First-principles data

Cd2Cu9Ca, (100)-cut slab, about 8 Å thick, with Zn for the outermost Cd
functional: SG4
vacuum work function: 4.37 eV

Rb3CrH6 (Fm-3m), (110) surface, 12.3 Å film
functional: HSE06
calculated electronic band gap: 3.52 eV

Sn5Cu6Au (P-6m2), palladium atom occupying a copper lattice site (site 1 of 3), 1 in 18
functional: HSE06
remark: doubtful
substitution energy E_sub: -1.33 eV

Bi3PS3 (P21/m)
functional: PBEsol
a-axis lattice constant: 7.975 angstrom
lattice parameter b: 4.071 angstrom
unit-cell parameter c: 11.28 angstrom
ρ: 6.946 g cm⁻³
average nearest-neighbour interatomic distance: 2.697 angstrom
cell angle beta (conventional cell): 99.99 degrees

Ti6NO2 (P-31m), (11-20) slab, 10.2 Å film
functional: r2SCAN
surface energy γ: 2.75 J/m^2

InCdTlBr6 (P312), (11-20) slab, 7.0 Å film
functional: HSE06
surface energy γ: 0.06 J/m^2

GaPdSrBa (R3m)
functional: PBEsol
atomic volume: 34.9 Å³/atom

cubic AlPt3, sodium atom occupying an aluminum lattice site, 1 in 8
functional: r2SCAN
substitution energy E_sub: 2.33 eV

CrK3H6 (Fm-3m), (1 1 0) slab, 8.9 Å film
functional: HSE06
vertical distance between the film's topmost and bottommost nuclei: 8.129 angstrom
shortest interatomic distance d_min: 1.727 angstrom

W2VCN2 (P-6m2), (11-20) slab, 4.3 Å film
functional: r2SCAN
average nearest-neighbour interatomic distance: 2.019 angstrom
vertical distance between the film's topmost and bottommost nuclei: 2.689 angstrom
shortest interatomic distance d_min: 1.928 angstrom

Sn2Ga2Au5 (P-1)
functional: r²SCAN+SOC
remark: doubtful: it includes the strain energy of another functional's geometry
formation energy from the elements: -0.15 eV per atom

Co2Ge (P4/nmm), (001) surface, 17.5 Å film
functional: r²SCAN+rVV10
total magnetic moment per atom: 0.85 μ_B/atom

W7Nb (P4/mmm), hafnium atom occupying a niobium lattice site, 1 in 4
functional: r²SCAN+rVV10
substitution energy E_sub: 0.27 eV

Ba2SeH2 (I4/mmm)
functional: PBEsol
atomic volume: 23.4 Å³/atom

Pt3MnO8 (R-3m)
functional: LDA
remark: not the ground state
lowest optical-branch frequency at the BZ center (negative for an imaginary mode): 135.8 cm⁻¹

breyite (CaSiO3), yttrium atom occupying a calcium lattice site (site 1 of 3), 1 in 6
functional: r2SCAN
a-axis lattice constant: 6.725 angstrom
lattice parameter b: 6.698 angstrom
unit-cell parameter c: 9.289 angstrom
average of the 6 shortest interatomic distances from the doping site: 2.311 angstrom
ΔV_atom/V_atom: 1.181 %

AuRu4Sc5 (P4/mmm)
functional: PET-MAD-S 1.6 (machine-learned potential)
bulk modulus B_0: 124 GPa

HInO2 (P213), neutral vacancy on the indium sublattice, 64-atom cell, from the pure elements
functional: r²SCAN+D4
E_f: 8.56 eV

HfSc4Mg3 (P4/mmm), neutral scandium-on-magnesium antisite defect (site 1 of 2), 32-atom cell
functional: r²SCAN-L
electronic density of states near the Fermi level (within about 0.4 eV): 1.155 states/eV per atom

CoRu4, (0001)-cut slab, about 11 Å thick ({111} on the underlying cubic axes), with Fe for the outermost Ru
functional: PBEsol+DMFT
calculated electronic band gap: 0.00 eV

Ga2Mg, (0001)-cut slab, about 10 Å thick, with Al for the outermost Ga
functional: PBEsol
average nearest-neighbour interatomic distance: 2.709 angstrom
thickness excluding van der Waals radii: 9.803 angstrom
distance from a substituted site to the nearest host atom in the film: 2.803 angstrom

Fe2CoB2 (P4/mbm)
functional: PET-OMat-S (machine-learned potential)
formation energy from the elements: -0.28 eV per atom

PbMnSc (P-62m)
functional: PET-OMat-S (machine-learned potential)
formation energy from the elements: -0.07 eV per atom

CdO (Pmmn), neutral vacancy on the oxygen sublattice (site 1 of 2), 24-atom cell
functional: PBEsol0
calculated largest E_g near the Fermi energy: 1.469 eV
calculated HOMO-LUMO energy gap ΔE_HL: 1.469 eV
lab value: undoped CdO (Fm-3m): optical gap = 2.2 eV